Computed values

With r2SCAN, we obtain for O-deficient site (V_O) with added H close to the a-Al2O3/a-InGa3Zn2O8 interface (0.3 Å into the amorphous InGa3Zn2O8 from interface 1) (remark: one site in one model; includes a wider rearrangement of the stack; a lower structure may be missing; the passivant doesn't stay bonded at the defect; its depth differs with its charge; not checked against measurements) a binding energy versus interstitial H 5.5 Å into amorphous InGa3Zn2O8, positive if bound, p-type limit with EF at the a-InGa3Zn2O8 VBM of 0.01 eV, an Eb(H) referenced to H interstitial 5.5 Å inside a-InGa3Zn2O8, bound > 0, EF = midgap of a-InGa3Zn2O8 of 0.01 eV and an E_bind (> 0 if bound) relative to interstitial H 5.5 Å into amorphous InGa3Zn2O8, EF at CBM (a-InGa3Zn2O8) of 0.01 eV.